First-principles data

- Ag₃AsS₄ (silver tetrathioarsenate) (I4̄2m, #121), (100) surface plane, 11.3 Å thick layer: HSE06 calculated band gap 2.07 eV
- Ta3TiC4 (R-3m), (11-20) surface, 7.8 Å film: HISS calculated band gap 0.00 eV
- Heusler InPd₂Gd, (110) surface plane, 4.8 Å thick layer: r²SCAN calculated band gap 0.00 eV
- IrTaO₄ (C2/m, #12): MS0 calculated band gap 1.42 eV